Simulation summary

optB88-vdW run on RbIF₆ (R-3m) finished: ΔH_f = -2.11 eV per atom
vdW-DF3-opt2 run on ordered PtSi₁.₅Ge₀.₅ (Pm) finished: ΔH_f = -0.40 eV per atom
SOGGA run on Ba₂LaAsO₆ (Fm-3m) finished: ΔH_f = -2.63 eV per atom
PBEsol+D3(BJ) run on Sr₂AuAs (Fm-3m) finished: ΔH_f = -0.99 eV per atom
AM05 run on ordered Mg₀.₅Hg₀.₅Te (Pmn2₁) finished: ΔH_f = -0.44 eV per atom
r2SCAN+SOC run on Rb₄SiCN₄ (C2/m) (remark: doubtful: it includes the strain energy of another functional's geometry) finished: ΔH_f = -0.37 eV per atom
HSE06 run on RbLi2ScSb2 (P-3m1) finished: ΔH_f = -0.80 eV per atom
optB88-vdW run on CsKScInCl₆ (R3) finished: ΔH_f = -2.15 eV per atom